With PBE, we obtain for a (101̄0) slab of LaNiZn (space group P6̄2m) (18.5 Å thick film) (remark: doubtful: it includes the strain energy of another functional's geometry) a surface energy σ of 1.38 J m⁻².

With PBE, we obtain for MgCdZn₆O₈ (space group Cm) an average distance from Cd to its 4 nearest neighbors of 2.178 Å and an average distance from Mg to its 4 nearest neighbors of 2.004 Å.